First-principles data

When InAl5N4P2 [R3] is calculated with PBEsol (remark: without LO-TO splitting), the highest optical phonon frequency at Γ is 801 cm⁻¹.
We ran PET-OMAD-S (machine-learned potential) on Ba3La [Pmm2] and found that its bulk modulus is 11 GPa.
We ran SevenNet-l3i5 (machine-learned potential) on HfZr2TiN4 [Pmmm] and found that its heat of formation is -1.71 eV atom⁻¹.
When Y3CoZn2 [P4/mmm] is calculated with PET-OMat-S (machine-learned potential), the heat of formation is -0.30 eV atom⁻¹.
When YPd2Al [P63/mmc] (at p = 3 GPa) is calculated with PET-OMAD-S (machine-learned potential), the volume is 17.8 A^3/atom.
We ran PET-OMat-S (machine-learned potential) on YFe2P2 [I4/mmm] and found that its volume is 13.9 A^3/atom.
When YRhC2 [Amm2] (+2% uniaxial strain along [010], other dimensions held) is calculated with LDA, the density of states within about 0.2 eV of the Fermi energy is 0.193 states/eV per atom.
We ran MACE-MPA-0 (machine-learned potential) on Pb3SnS4 [Amm2] and found that its volume is 27.0 A^3/atom.